[r2SCAN+rVV10] polar Pca2₁ Hf0.5Zr0.5O2 with cation-site Al and anion-site F fractions of 3.12% and 1.56% respectively, fully relaxed (zero stress), one Zr16Hf15AlO63F SQS realization, single ferroelectric domain, Voigt axes 1 ∥ long lattice vector and 3 ∥ P counted from fluorite (remark: not checked against measurements): piezoelectric constant e33 = -1.52 C/m², piezoelectric constant e31 = -1.83 C/m², piezoelectric constant e32 = -1.71 C/m², piezoelectric constant e15 = -0.32 C/m², piezoelectric constant e24 = 0.65 C/m²
[r2SCAN+rVV10] Zr-doped polar orthorhombic HfO2 (Pca2₁) with Zr on 50% of cation sites, fully relaxed (zero stress), one Hf16Zr16O64 SQS realization, single ferroelectric domain, Voigt axes 1 ∥ long lattice vector and 3 ∥ P counted from fluorite (remark: not checked against measurements): piezoelectric constant e33 = -1.52 C/m², piezoelectric constant e31 = -1.60 C/m², piezoelectric constant e32 = -1.65 C/m², piezoelectric constant e15 = -0.24 C/m², piezoelectric constant e24 = 0.68 C/m²
[LDA] wurtzite AlN alloyed with Ca and Hf at 16.7% and 16.7% of the cation sites, respectively, (0001) thin film under +3% biaxial strain, one quasirandom Al32Ca8Hf8N48 supercell, monodomain state (remark: not checked against measurements): piezoelectric constant e33 = 2.95 C/m², piezoelectric constant e31 = -0.56 C/m², piezoelectric constant e15 = -0.14 C/m², piezoelectric constant e31,f of a clamped film = -2.78 C/m²
[LDA] Sc-doped wurtzite AlN with Sc on 12.5% of cation sites, cell and ions relaxed to zero stress, one Al42Sc6N48 SQS cell, single ferroelectric domain: piezoelectric constant e33 = 2.01 C/m², piezoelectric constant e31 = -0.72 C/m², piezoelectric constant e15 = -0.33 C/m², piezoelectric constant e31,f of a clamped film = -1.60 C/m²
[LDA] C-doped polar orthorhombic HfO2 (Pca2₁) with C on 6.25% of cation sites, fully relaxed (zero stress), one Hf30C2O64 SQS realization, single ferroelectric domain, Voigt axes 1 ∥ long lattice vector and 3 ∥ P counted from fluorite (remark: not checked against measurements): piezoelectric constant e33 = -0.80 C/m², piezoelectric constant e31 = -1.00 C/m², piezoelectric constant e32 = -1.01 C/m², piezoelectric constant e15 = -0.12 C/m², piezoelectric constant e24 = 0.56 C/m²
[PBEsol] Ce-doped polar orthorhombic ZrO2 (Pca2₁) with Ce on 12.5% of cation sites, coherently strained (001) film, 0% biaxial, disorder represented by one Zr28Ce4O64 quasirandom cell, single ferroelectric domain, 1-axis long, 3-axis parallel to the fluorite-referenced polarization (remark: not checked against measurements): piezoelectric constant e33 = -1.65 C/m², piezoelectric constant e31 = -1.27 C/m², piezoelectric constant e32 = -1.63 C/m², piezoelectric constant e15 = -0.15 C/m², piezoelectric constant e24 = 0.78 C/m²
[r2SCAN+rVV10] wurtzite AlN alloyed with Mg and Zr at 16.7% and 16.7% of the cation sites, respectively, (0001) thin film under +1% biaxial strain, one quasirandom Al32Mg8Zr8N48 supercell, monodomain state (remark: not checked against measurements): piezoelectric constant e33 = 2.69 C/m², piezoelectric constant e31 = -0.67 C/m², piezoelectric constant e15 = -0.23 C/m², piezoelectric constant e31,f of a clamped film = -2.22 C/m²
[r2SCAN+rVV10] Y-doped wurtzite AlN with Y on 8.33% of cation sites, (0001) thin film under +2% biaxial strain, one quasirandom Al44Y4N48 supercell, monodomain state (remark: not checked against measurements): piezoelectric constant e33 = 2.10 C/m², piezoelectric constant e31 = -0.54 C/m², piezoelectric constant e15 = -0.20 C/m², piezoelectric constant e31,f of a clamped film = -1.36 C/m²